## Ba2Ag4GeSb3 [P-4m2]
r²SCAN+rVV10 results
nearest neighbours (Ag–Sb): 2.75 Å
nearest neighbours (Ag–Ge): 2.78 Å
nearest neighbours (Ba–Sb): 3.58 Å

## Rb2MgGeTe4 [I-42m]
r²SCAN+rVV10 results
nearest neighbours (Ge–Te): 2.61 Å
nearest neighbours (Mg–Te): 2.83 Å
nearest neighbours (Rb–Rb): 3.59 Å